W3VCrN5 in R3m / PBEsol (remark: not the ground state) / formation energy: -0.36 eV per atom
Ni3CuInBi in P3m1 / M06-SX / theoretical band gap: 0.00 eV